Calculated properties

## amorphous HfO2 with 6.7 OH per nm², (cyclopentadienyl)indium adsorbed, 1.19 nm² cell
r2SCAN+rVV10 results
remark: one patch of a glass that a learned potential made
difference in cell dipole moment, after minus before adsorption (positive if its positive end points outward): -0.12 e Å
zero-point energy correction to the adsorption energy: 0.01 eV
adsorption entropy from harmonic vibrational frequencies at 250 °C and 1 bar: -151 J/(mol K)

## (101) surface of α-cristobalite SiO2 with an areal chlorine density of 4.9 nm⁻², methoxo(methyl)bis(methylcyclopentadienyl)hafnium adsorbed, at a gas pressure of 10 Pa, in a 1.63 nm² simulation cell
transition-state theory on optB88-vdW//r2SCAN+rVV10 results
remark: not checked against measurements
log10 of the equilibrium site occupancy (fraction of sites) by the intact molecule at 250 °C, neglecting reactions: -6.8